DFT results

ScZr₁₁ [#191] | r2SCAN meta-GGA | Im ε_inter at ħω = 0.5 eV 111 | Im ε_inter at ħω = 0.75 eV 69 | Im ε_inter at ħω = 1 eV 50 | Im ε_inter at ħω = 1.25 eV 36 | Im ε_inter at ħω = 1.5 eV 27 | Im ε_inter at ħω = 2 eV 24
Y₂Rh₂Al [#71] | r2SCAN meta-GGA | average QTAIM charge of Y 1.63 e | average QTAIM charge of Rh -2.23 e | average QTAIM charge of Al 1.19 e
FeCu₃ [#166] | r2SCAN meta-GGA | Fe 3d projected DOS at the Fermi level (states/eV per Fe atom) 0.80 | Cu 3d projected DOS at the Fermi level (states/eV per Cu atom) 0.11
Yb(OH)₂Cl [#62] | r²SCAN+rVV10 | energy above the hull (EAH) 0.0 meV atom⁻¹ | atomization energy per atom 4.48 eV per atom | theoretical density 5.95 g/cm³ | DFT+SOC formation energy -2.179 eV per atom
NiRhZnSn [#216] | r2SCAN meta-GGA | D(E_F) with spin-orbit interaction 0.61 per eV per atom
MgSbS₂Cl [#12] | r²SCAN+rVV10 | hole effective mass along the c axis 1.6 mₑ | effective hole mass parallel to b 1.7 mₑ | m_h* along a 3.4 mₑ
Ca₃Ir₈B₆ [#69] | r2SCAN meta-GGA | volume per atom 13.6 Å³/atom
CsRbSnS₃ [#12] | r²SCAN+rVV10 | elastic tensor component C46 -0.8 GPa